Calculated properties

SiO₂(101) (α-cristobalite, 4.9 single silanols/nm²), band of the bend of OH bonded to Al and Si (one mode per cell) at the reacting site before the step Al-O-H* + HfCl4 → Al-O-HfCl3* + HCl (earlier: AlMe3 monomer binds at O-H and loses Me as CH4, then H2O replaces the grafted group's Me with OH, releasing CH4 (twice)), 1.6 nm² cell | rev-vdW-DF2 (remark: such values missed their lab check in r2SCAN+rVV10) | harmonic wavenumber 1142 cm-1